DFT results

| Crystal | Space group | System | Functional | Remark | Result |
|---|---|---|---|---|---|
| SiO2 (amorphous) | - | reaction Si-O + H2O → Si-OH + H-O of one molecule with one Si-O bond, one typical scissile bond of 1.63 Å in the bare host, first coordination shell of the Si to be attacked: 4 O, of the leaving O: 2 Si subtending 126° | r2SCAN+rVV10 | a learned potential made the glass | net charge on the attacked Si by Bader partitioning 3.26 e; Bader charge of the leaving oxygen -1.63 e |
| ZrO2 in the polar orthorhombic Pca2_1 phase | - | (111) film, equibiaxial strain +2%, single domain, long axis labelled 1, polarization axis labelled 3 with its sense taken from the fluorite parent | r2SCAN+rVV10 | not checked against measurements | C44 81 GPa; C55 70 GPa; C66 108 GPa |
| indium phosphide | F-43m, No. 216 | uniaxial tension along [100] superimposed on a constant hydrostatic pressure of 4 GPa, other stress components relaxed, stress and strain relative to the hydrostatic state | r2SCAN | - | transverse strain ε_[010] under an applied tensile strain of 1% -0.4 %; transverse strain ε_[010] under an applied tensile strain of 2.5% -0.9 %; transverse strain ε_[010] under an applied tensile strain of 5% -1.8 %; transverse strain ε_[010] under an applied tensile strain of 7.5% -2.7 %; transverse strain ε_[010] under an applied tensile strain of 10% -3.4 %; transverse strain ε_[010] under an applied tensile strain of 12.5% -4.2 % |
| ruthenium aluminide | Pm-3m, No. 221 | migration of the S interstitial | r2SCAN+rVV10 + harmonic transition-state theory on rescaled r2SCAN geometries and vibrations | not checked against measurements; most of the impurity would be trapped at vacancies, so a measured diffusivity would be lower | common logarithm of the diffusion constant in m² s⁻¹ at 100 °C -21.2; common logarithm of the diffusion constant in m² s⁻¹ at 400 °C -14.3; common logarithm of the diffusion constant in m² s⁻¹ at 800 °C -11.2; apparent activation energy of the diffusion coefficient at 400 °C 1.14 eV; log₁₀[D₀/(m² s⁻¹)] at 400 °C -5.8 |
| wurtzite-type GaN with scandium substituted on 25% of the cation sites | - | (0001) film, -2% biaxial strain, one Ga36Sc12N48 SQS, lowest-barrier unconstrained switching path found, 48 f.u. | r2SCAN+rVV10 | - | volume per cation at the transition state 24.02 Å3; transition-state c/a ratio 1.690; calculated bandgap (at the transition state) 2.71 eV |
| Ru(0001), with a quarter layer of O in hcp hollows (2×2) | - | Mo atom (bonded to 5 Cl, and to O of the surface) of intact adsorbed MoCl5, coverage 0.99 per nm² | RPBE ΔSCF on r2SCAN+rVV10 geometries | not checked against measurements; at best metastable, as a reacted form is lower; about the mean of a spin-split line; less sure for a transition metal in a compound | vacuum-referenced Mo 3d5/2 binding-energy shift from Mo bonded to 6 C in gas-phase molybdenum hexacarbonyl (using the adsorbate-free surface's work function) -1.06 eV |
| Pd2B | Pnnm, No. 58 | (110) single crystal, transport along [001], fully diffuse surface scattering (p = 0) | r2SCAN + a Boltzmann size-effect model | not checked against measurements; its bulk resistivity comes from a calculation that missed its lab check | line resistivity at 295 K (5 nm CD, aspect ratio 1) 85.7 uOhm cm; line resistivity at 295 K (10 nm CD, aspect ratio 1) 53.5 uOhm cm; line resistivity at 295 K (20 nm CD, aspect ratio 1) 37.4 uOhm cm |
| interstitial H in amorphous In-Ga oxide (In:Ga = 1:1) | - | Fermi level at the conduction band minimum, against ½H2 | DD-PBE0 | a learned potential made the glass; not checked against measurements | σ(E_f) at the most stable site across samples, q = +1 0.10 eV; standard deviation σ over samples of the formation energy E_f(q = -1) at each sample's most stable site, with q = -1 limited to hydride geometries 0.17 eV |
| bare TiN(100) | - | reaction [C6H4N3]* + Ru(EtCp)2 → EtCp* + [C6H4N3]Ru(EtCp)* (Ru(EtCp)2 = bis(ethylcyclopentadienyl)ruthenium) at a full inhibitor layer of benzotriazole (bound by benzotriazole → C6H4N3* + ½ H2; 5.0 per nm²), less one molecule per cell,, 1.78 nm² cell, gas at 10 Pa | transition-state theory on rev-vdW-DF2//r2SCAN+rVV10 | not checked against measurements; from a constrained structure, not a true saddle; with estimated vibrations | log10(k/s⁻¹) from the adsorbed state at 250 °C -77.3 |
| zinc-blende GaSb | F-43m | As on Ga's site | r2SCAN+rVV10 with HSE06 band edges | a further charge may be stable; a charge may not be stable | highest thermodynamically stable charge state 2 e |
| MoO2Br2 | Cc | - | rev-vdW-DF2 | not checked against measurements; has imaginary modes | harmonic enthalpy of formation at 298 K from solid Mo, O2 gas at 1 bar and Br2 gas at 1 bar -1.470 eV/atom |
| one O-for-Si substitution 3.1 Å deep in C54-type TiSi2(111) with Si termination | - | lattice parameters a < b < c, O moves off the lattice site on relaxation | rev-vdW-DF2 | this method missed its lab check on pure metals; the clean surface is partly reconstructed | E_f(O_Si) referenced to H2O(g) − H2(g) and solid Si 1.24 eV; E_seg (vs. equivalent site 4.4 Å deep, negative when this site is preferred) -0.34 eV |